Computed values

crystal & space group & method & lattice thermal conductivity along a at 300 K by the Boltzmann equation in HSE06 [W/(m K)] & lattice thermal conductivity along b at 300 K by the Boltzmann equation in HSE06 [W/(m K)] & lattice thermal conductivity along c at 300 K by the Boltzmann equation in HSE06 [W/(m K)] & free path beyond which half of the heat is carried at 300 K by the Boltzmann equation in HSE06 [nm] & mean lattice thermal conductivity with one isotope of each element at 300 K by the Boltzmann equation in HSE06 [W/(m K)] & share of the heat-carrying phonons' scattering that is by four-phonon collisions at 300 K by the Boltzmann equation in HSE06 [%] \\
\hline
trigonal Mg1 O8 Zn7 & P3m1, #156 & HSE06 & 33.26 & 33.26 & 37.25 & 205.3 & 37.24 & 9.0 \\
KAgV2Te2O12 & Cm & HSE06 & 1.28 & 2.03 & 1.41 & 2.9 & 1.58 & 25.8 \\